RPBE//rev-vdW-DF2 gives N adatom on the Ru(0001) surface with an initial CN areal density of 3.9 nm⁻² (surface cell area 1.02 nm²) (remark: the same calculation in rev-vdW-DF2 missed its lab check on clean surfaces) a formation energy ΔEf with respect to gaseous NH3 and H2 of 0.53 eV and a change in E_ads with respect to the pristine surface (positive = less strongly bound) of 0.48 eV.
RPBE//rev-vdW-DF2 gives NiHCl on Ni(111) (remark: the same calculation in rev-vdW-DF2 missed its lab check) a formation energy with respect to solid Ni and gas-phase HCl of -0.44 eV.
r2SCAN+rVV10//rev-vdW-DF2 gives Si-terminated IrSi(011) slab (axes b < a < c) carrying adsorbed PH2 (remark: the same calculation in rev-vdW-DF2 missed its lab check) a formation energy ΔEf with respect to gaseous PH3 and H2 of -1.68 eV.
DD-PBE0 predicts that interstitial O2 in an amorphous In–Ga–Zn oxide with atomic ratio In:Ga:Zn = 4:1:1 (void-edge site that at charge 0 holds end-on triplet O2, distal O not bonded to a metal, proximal O 2.59 Å from In, EF at the conduction band bottom, measured against gas-phase O2) (remark: a learned potential made the glass; not checked against measurements, and a related check on crystals missed; without dispersion; one site in one model) has a defect formation energy E^f[X^q] for q = 0 of 0.90 eV, a defect formation energy E^f[X^q] for q = -1 of -0.19 eV and a defect formation energy E^f[X^q] for q = -2 of -0.65 eV.
DD-PBE0 predicts that Cl interstitial in amorphous In-Ga-O (In:Ga = 1:2) (site where the -1 charge state is a chloride anion, Cl coordinated to three In atoms at 2.53, 2.53 and 2.71 Å, EF at the conduction band edge, with respect to 1/2 Cl2) (remark: a learned potential made the glass; not checked against measurements; one site in one model; includes a lasting rearrangement of the glass) has a defect formation energy E^f[X^q] for q = -1 of -0.92 eV.
hybrid DFT (HSE06) gives one added water molecule (whole or as two hydroxyls) in amorphous In-Zn oxide (In:Zn = 5:1) (at a site beside a void where it rests at charge 0 as two hydroxyls, with O bonded to In at 2.12 Å, In at 2.12 Å, In at 2.19 Å, and O bonded to Zn at 2.13 Å, Zn at 2.15 Å, In at 2.16 Å, Fermi level at the conduction band minimum, against water vapour) (remark: a learned potential made the glass; not checked against measurements, and a related check on crystals missed; without dispersion; one site in one model) a defect formation energy E^f[X^q] for q = 0 of -1.54 eV.
optB88-vdW//rev-vdW-DF2 gives SiH2N(C(CH3)(NCH3))(CH3) on a δ-Ni2Si(100) surface with an outermost Ni layer (Miller indices for b < a < c) (remark: the same calculation in rev-vdW-DF2 missed its lab check) a formation energy (gas-phase reference states: CH4, NH3, SiH4, H2) of 1.48 eV.
rev-vdW-DF2 predicts that surface-bound CH2CH on silicon-terminated tetragonal MoSi2(112) (remark: this method missed its lab check) has a formation energy ΔEf with respect to gaseous CH4 and H2 of 1.75 eV.
rev-vdW-DF2 predicts that Co(CO) on Co(0001) (remark: this method missed its lab check) has an E_f (vs. Co(s), CH4(g), H2O(g), H2(g)) of 2.06 eV.
hybrid DFT (HSE06) predicts that oxygen interstitial defect in amorphous In-Ga-Zn oxide of metal composition In:Ga:Zn = 5:1:3 (at a site where it rests at charge 0 as a peroxide ion, with O bonded to Ga at 1.92 Å, In at 2.46 Å, In at 2.61 Å, and O bonded to Zn at 2.11 Å, In at 2.15 Å, Fermi level at the conduction band minimum, against ½O2) (remark: a learned potential made the glass; not checked against measurements, and a related check on crystals missed; one site in one model) has a defect formation energy E^f[X^q] for q = 0 of 1.02 eV and a defect formation energy E^f[X^q] for q = -2 of -0.50 eV.
hybrid DFT (HSE06) gives an interstitial O2 molecule in amorphous InGaZnO4 of low density (4.75 g/cm³) (at a site beside a void where it rests at charge 0 as a triplet O2 molecule, with O bonded to no metal, and O bonded to no metal, Fermi level at the conduction band minimum, against O2 gas) (remark: a learned potential made the glass; not checked against measurements, and a related check on crystals missed; without dispersion; one site in one model) a defect formation energy E^f[X^q] for q = 0 of 0.01 eV, a defect formation energy E^f[X^q] for q = -1 of -0.42 eV and a defect formation energy E^f[X^q] for q = -2 of -0.56 eV.
RPBE//rev-vdW-DF2 gives atomic P adsorbed on Al-terminated Al3Ta(110) (remark: the same calculation in rev-vdW-DF2 missed its lab check) a formation energy ΔEf with respect to gaseous PH3 and H2 of -0.61 eV.
HISS predicts that an O vacancy in the near-interface region of crystalline monoclinic HfO2(001) on amorphous SiO2 (4.8 Å into the amorphous SiO2 from interface 1, at a site bonded to 2 Si, Fermi level at the VBM of monoclinic HfO2, against O2 molecules) (remark: one site in one model; not checked against measurements) has an E^f (q = +2) of 1.77 eV, an E^f (q = +1) of 4.21 eV and an E^f (q = 0) of 5.95 eV.
rev-vdW-DF2 gives NH on Rh(211) (remark: this method missed its lab check) a formation energy ΔEf with respect to gaseous NH3 and H2 of -0.24 eV.
rev-vdW-DF2 predicts that CH3C(O)CC(CH3)O adsorbed on Ir(111) (remark: this method missed its lab check) has a formation energy referenced to gas-phase CH4, H2O and H2 of 4.31 eV.
HISS predicts that O_i near the a-HfO2/a-InGaZnO4 interface (1.4 Å from interface 1 in a-InGaZnO4, bonded to 1 O for q = +2 and to 1 Ga + 3 Zn for q = -2, EF at the VBM of a-InGaZnO4, relative to O2 molecules) (remark: one site in one model; includes a wider rearrangement of the stack; the defect moves or rebonds away from this site; not checked against measurements) has an E^f (q = -1) of 3.54 eV and an E^f (q = -2) of 5.91 eV.